Computed values

Compound  Space group  Functional  Result
tetragonal Ge4Ni2TiZr  P4mm  r2SCAN  Zr local moment 0.06 μ_B; Ti local moment 0.18 μ_B; Ni local moment 0.46 μ_B
monoclinic Ca8GeIn2  C2/m  r2SCAN  In local moment -0.04 μ_B; Ge local moment -0.06 μ_B
hexagonal AuGaN2V4  P-6m2  r2SCAN  Au local moment 0.08 μ_B
tetragonal NiTi12Zn3  P4/mmm  r2SCAN  Ni local moment 0.39 μ_B
rhombohedral BrClHPa  R3m  r²SCAN+rVV10  Pa local moment 1.16 μ_B; H local moment 0.03 μ_B
HfNbTe4  P-3m1  r²SCAN+rVV10  Nb local moment 0.43 μ_B
La6PtO12  R-3  r2SCAN  Pt local moment 0.62 μ_B
orthorhombic CuNi2Rh  Pmmm  r2SCAN  Ni local moment 0.79 μ_B; Rh local moment 0.83 μ_B; Cu local moment 0.06 μ_B
hexagonal ILa5Sn3  P63/mcm  r2SCAN  Sn local moment -0.08 μ_B
triclinic C6H20CuN4O6  P-1  r²SCAN+rVV10  Cu local moment 0.64 μ_B
rhombohedral Ni3Pd3S8  R-3m  r2SCAN  Ni local moment 0.29 μ_B
cubic Cl15OsTh6  Im-3m  r²SCAN+rVV10  Th local moment 0.05 μ_B; Os local moment -0.03 μ_B
monoclinic CMgSc3  C2/m  r2SCAN  C local moment -0.04 μ_B
GdTa6Cl18  R-3  r²SCAN+rVV10  Gd local moment 6.95 μ_B; Ta local moment 0.06 μ_B
rhombohedral CuNi3S8  R-3  r2SCAN  Cu local moment -0.04 μ_B
BiNiV2O8  P-3m1  r²SCAN+U  Bi local moment 0.08 μ_B; Ni local moment 1.75 μ_B